Calculated properties

## Nb2 O10 Ti3 (space group P4_2/mnm)
r²SCAN+U results
density: 4.84 g/cm³
energy above competing phases: 1 meV/atom

## Cr1 N3 Pr1 (space group C2/c)
MS2 results
density: 5.11 g/cm³